Computed values

According to r²SCAN, Zr4NbCN4 (Cm) has a lattice parameter along the a axis of 5.615 Å, a cell parameter along the b axis of 3.242 Å and a length of lattice vector c of 13.29 Å.
At the HSE06 level, the (100) surface of tetragonal LaAgOSe (P4/nmm, no. 129) (6.1 Å thin film) shows a nearest-neighbor distance averaged over all atoms of 2.462 Å, a z_max − z_min of the slab's atomic positions of 4.330 Å and a shortest nearest-neighbor distance of 2.225 Å.
At the LDA level, Cd on the Ir site in rhombohedral Ca₄IrO₆ (R-3c, no. 167) (1 out of 4) (remark: doubtful: it includes the strain energy of another functional's geometry) shows a substitutional energy of 1.3 eV.
At the PET-MAD-S 1.6+D3(BJ) (machine-learned potential) level, trigonal BiSb₅Se₉ (P31m, no. 157) shows an E_form of -0.3 eV per atom.
At the r²SCAN level, VMo2 (P21/m) shows a shortest nearest-neighbor distance of 2.574 Å.
At the HSE06 level, Li4MgCdCo2N4 (Pm) (remark: not the ground state) shows an E_form of -0.3 eV per atom.
According to r²SCAN, Ti on the Mo site (next to 7 Mo, 6 Nb and 1 V) in monoclinic NbVMo₃ (C2/c, no. 15) (1 out of 18) has a density of states within about 0.4 eV of the Fermi energy of 0.698 states/eV per atom.
At the WC level, neutral interstitial H in rhombohedral Zr₆CI₁₂ (R-3, no. 148) (supercell size: 38 atoms) (remark: doubtful: the moment doesn't fit the electron count, so bands are partly filled on this k-mesh) shows a total magnetic moment per cell of 0.880 Bohr magnetons and a max. atomic spin moment ms of 0.127 Bohr magnetons.
According to PET-MAD-S 1.6+D3(BJ) (machine-learned potential), orthorhombic SrLaAgSTe₂ (Cmcm, no. 63) has a lowest zone-center optical phonon frequency (negative if imaginary) of 51.20 cm⁻¹.
At the HSE06 level, Ga substituting for Hg (5-fold site) in HgTeO3 (P-1) (1 in 8) shows a calculated largest gap near EF of 1.734 eV, a calculated electronic gap between occupied and empty levels of 0.869 eV, a total magnetic moment per cell of 1 Bohr magnetons and a max. atomic spin moment ms of 0.160 Bohr magnetons.
According to r²SCAN, Hf3ZrFe4Cu2 (P1) has a ρ_calc of 10.73 g/cm³, a nearest-neighbor distance averaged over all atoms of 2.389 Å, a lattice parameter along the a axis of 4.905 Å, a cell parameter along the b axis of 5.038 Å, a length of lattice vector c of 7.298 Å and an average distance from Zr to its 15 nearest neighbors of 2.963 Å.
According to PBEsol, a neutral In interstitial in hexagonal Mo₃InS₃ (P6₃/m, no. 176) (supercell size: 28 atoms) (remark: doubtful) has a total magnetic moment per cell of 0.139 Bohr magnetons and a max. atomic spin moment ms of 0.018 Bohr magnetons.